the study of doping limits (r2SCAN, against HSE06's band edges) run on LiAgMgZn₃Al₂O₈ (space group P2, #3) finished: p-type Fermi level limit above E_v = 1.25 eV, upper limit of the Fermi level under n-type doping, measured down from the CBM = 1.15 eV, lower of the two doping limits, each measured into the gap from its band edge = 1.15 eV